Formula, Space group, System, Method, Remark, Electron affinity [eV]
HNiOCl, "R3m, rhombohedral", "(010) face, thickness t = 8.1 Å", DFT-HSE06, -, 3.59
Zn₂BeSe₂Te, "P3m1, trigonal", "(11-20) face, thickness t = 6.0 Å", DFT-r2SCAN, -, 3.66
HfSn2Se6, R-3, "sheet, 1 layer", rVV10, -, 5.96
CdI2-type VBr2, P-3m1, "sheet, 2 layers", HISS, not the ground state, 2.15
BeTlBr3, C2/m, "(001) surface, 10.8 Å film", DFT-r2SCAN, -, 2.78
HgZnSSe, P2221, "(110) surface, 4.1 Å film", DFT-HSE06, -, 3.60
GdSi, Pnma, "(010) surface, 3.8 Å film", DFT-HSE06, -, 2.89
monoclinic double perovskite NbScSr₂O₆, -, "(010) face, thickness t = 11.4 Å", DFT-HSE06, -, 2.27
AlNaP₂Se₆, "C2, monoclinic", "two-dimensional structure, 3 monolayers", r2SCAN+rVV10, -, 3.91
AlAgS₂, "Pna2₁, orthorhombic", "(100) face, thickness t = 13.2 Å", optB88-vdW, -, 4.22
NbK₃Se₂Te₂, "Fmm2, orthorhombic", "(110) face, thickness t = 16.2 Å", HISS, -, 3.46
BaKSb, "F-43m, cubic", "(110) face, thickness t = 8.6 Å", MGGAC, -, 1.78